DFT results

Calculations on Sc2Fe5ZnB2 [P4/mbm, tetragonal] with r2SCAN meta-GGA yield a Sc local moment of -0.40 Bohr magnetons, a Zn local moment of -0.06 Bohr magnetons and a B local moment of -0.19 Bohr magnetons.